Calculated properties

O diffusion along the Σ5(210)[001] STGB in fcc Au by RPBE (remark: the same calculation in r2SCAN missed its lab check) -> segregation energy referenced to the solute's lowest-energy site in bulk Au (negative values favor segregation) -0.45 eV